Calculated properties

According to r2SCAN, GeSiC in Imm2 (+3% uniaxial strain along [100]) has a largest C–ligand distance in the first coordination shell of 2.047 angstrom and a ⟨ε_⊥⟩ of -0.532 %.
According to HSE06, Sr₂CAs₂ClBr in Cm (-0.5% uniaxial strain along [010]) has a largest C–ligand distance in the first coordination shell of 1.749 angstrom and a ⟨ε_⊥⟩ of 0.155 %.
According to r²SCAN+D3(BJ), C₆N₄ in P2₁/c (at 1.5 GPa) has a largest C–ligand distance in the first coordination shell of 1.415 angstrom and a volume strain ε_V of -9.997 %.
At the HSE06 level, Rb₂CuAuC₄ in Pmmm (at 1 GPa) shows a largest C–ligand distance in the first coordination shell of 1.239 angstrom and a volume strain ε_V of -6.029 %.
At the r2SCAN level, Ag₂CO₃ in P2₁/m (at 10 GPa) shows a largest C–ligand distance in the first coordination shell of 1.294 angstrom and a volume strain ε_V of -12.18 %.
According to HSE06, AgCNS in Pnnm (-0.75% biaxial strain in the (001) plane) has a largest C–ligand distance in the first coordination shell of 1.158 angstrom and an out-of-plane strain ε_⊥ for the (001) orientation of 0.524 %.
At the r²SCAN+D3(BJ) level, CH5NO2 in Pc (at 3 GPa) shows a largest C–ligand distance in the first coordination shell of 1.105 angstrom and a volume strain ε_V of -12.15 %.